1. TiSi (space group Pnma), antisite disorder, long-range order parameter 0.90, where 1 is ordered and 0 random: PBEsol r.m.s. atomic displacement √⟨u²⟩ relative to the lattice sites 0.19 angstrom, largest principal strain against the perfect crystal at equal volume (in any cell, uncertain by up to 2 points) 1.4 %